Calculated properties

DFT (r2SCAN) predicts that Ge₂PN₃ (space group P2₁) has an electron effective mass m* of 0.57 m₀. SCAN predicts that YIn₂AlN₄ (space group P4/mmm) has an electron effective mass m* of 0.09 m₀. DFT (r2SCAN) predicts that ZnInSiN₃ (space group Cc) has an electron effective mass m* of 0.25 m₀. DFT (PBEsol) gives BaTa₂As₂O₁₁ (space group R3̄m) an electron effective mass m* of 0.61 m₀. TASK gives Cs₂CdAsH (space group P2₁/m) an electron effective mass m* of 0.35 m₀. DFT-LDA gives Li₂SiSe₃ (space group Cc) an electron effective mass m* of 0.35 m₀. DFT (PBEsol) gives YAlO₃ perovskite (+1% biaxial strain in the (001) plane) (remark: doubtful) an electron effective mass m* of 1.63 m₀. DFT (PBEsol) gives ScInBr₆ (space group Fm3̄m) an electron effective mass m* of 0.22 m₀.